Computed values

optB88-vdW//rev-vdW-DF2 run on dissociation of adsorbed HCOOH into adsorbed HCOO and H on Ru(0001) at an EtCp precoverage of 1.9 nm⁻², lateral cell area: 1.59 nm² (remark: the same calculation in rev-vdW-DF2 missed its lab check on clean surfaces' barriers; the clean surface's cell may differ in width) finished: coverage-induced shift of the transition-state energy from its clean-surface value, both relative to the gas phase = -0.15 eV
r2SCAN+rVV10//rev-vdW-DF2 run on reaction Ir(EtCp)(cod)* → Ir(EtCp)* + cod* on Ir(111) precovered with 5.0 O per nm², 1.61 nm² cell, cod: 1,5-cyclooctadiene (remark: the same calculation in rev-vdW-DF2 missed its lab check on clean surfaces' barriers; the barrier may be too high, as the path starts above the reactants' lowest state; DFT didn't follow the whole path; the clean surface's value is doubtful) finished: coverage-induced shift of the transition-state energy from its clean-surface value, both relative to the gas phase = -0.15 eV
r2SCAN+rVV10//rev-vdW-DF2 run on H–H bond cleavage (H2* → 2 H*) on Rh(111) at a Cp precoverage of 1.3 per nm², lateral cell area: 1.57 nm² (remark: the same calculation in rev-vdW-DF2 missed its lab check on clean surfaces' barriers; the slab's lower magnetic state isn't used; the clean surface's cell may differ in width) finished: coverage-induced shift of the transition-state energy from its clean-surface value, both relative to the gas phase = 0.05 eV
r2SCAN+rVV10//rev-vdW-DF2 run on reaction Al(CH3)3* → Al(CH3)2* + CH3* on Al/Ni-terminated NiAl(110) precovered with 3.2 CH2CHCH2 per nm², lateral cell area: 0.94 nm² (remark: the same calculation in rev-vdW-DF2 missed its lab check on clean surfaces' barriers; the saddle has no imaginary mode on a rigid slab; it binds differently on the clean surface) finished: coverage-induced shift of the transition-state energy from its clean-surface value, both relative to the gas phase = 0.45 eV
RPBE//rev-vdW-DF2 run on reaction SiH2Cl2* → SiHCl2* + H* on Si-terminated CoSi2(111) precovered with 5.4 SiCl per nm², lateral cell area: 1.12 nm² (remark: the clean surface's value is doubtful) finished: coverage-induced shift of the transition-state energy from its clean-surface value, both relative to the gas phase = 0.79 eV
RPBE//rev-vdW-DF2 run on the reaction N2H4* → NH2NH* + H* on Mo(110) precovered with 1.7 (Cp) per nm², 1.75 nm² cell (remark: the clean surface's cell may differ in width) finished: coverage-induced shift of the transition-state energy from its clean-surface value, both relative to the gas phase = 0.30 eV
rev-vdW-DF2 run on H2* decomposition into 2 H* over H-covered, Si-terminated tetragonal MoSi2(112) (9.7 H/nm² before reaction), lateral cell area: 1.24 nm² (remark: this method missed its lab check on clean surfaces' barriers; the barrier may be too high, as the path starts above the reactants' lowest state; the surface itself rearranges; the layer rearranges into a higher form than its reference, and a lower one may exist; DFT didn't follow the whole path; it binds differently on the clean surface) finished: coverage-induced shift of the transition-state energy from its clean-surface value, both relative to the gas phase = 0.63 eV
r2SCAN+rVV10//rev-vdW-DF2 run on Al(CH3)2Cl(ads) → Al(CH3)Cl(ads) + CH3(ads) on θ-CuAl2(001) (Al termination, CH3 precoverage 6.8 nm⁻²), lateral cell area: 1.46 nm² (remark: the same calculation in rev-vdW-DF2 missed its lab check on clean surfaces' barriers; the surface itself rearranges; the layer rearranges into a higher form than its reference, and a lower one may exist; it binds differently on the clean surface) finished: coverage-induced shift of the transition-state energy from its clean-surface value, both relative to the gas phase = 1.47 eV
rev-vdW-DF2 run on reaction Ni(iPr-amd)2* → Ni(CH3CH(CH3)NC(CH2)NCH(CH3)CH3)(iPr-amd)* + H* on Ni/Si-terminated NiSi(111) precovered with 2.6 H per nm², 1.54 nm² cell, iPr-amd: N,N'-diisopropylacetamidinate (remark: this method missed its lab check on clean surfaces' barriers; the layer rearranges into a higher form than its reference, and a lower one may exist; it binds differently on the clean surface) finished: coverage-induced shift of the transition-state energy from its clean-surface value, both relative to the gas phase = 0.56 eV